First-principles data

ordered CdSnSe₀.₅Te₁.₅ [R3m, #160]; rev-vdW-DF2; near-Fermi-level density of states (DOS, window half-width ≈ 0.2 eV): 0.142 states/eV per atom
Y2PdAg [P4/mmm], -1% biaxial strain in the (110) plane; r2SCAN+SOC (remark: doubtful); near-Fermi-level density of states (DOS, window half-width ≈ 0.2 eV): 0.719 states/eV per atom; average Fermi velocity: 5.184 10⁵ m/s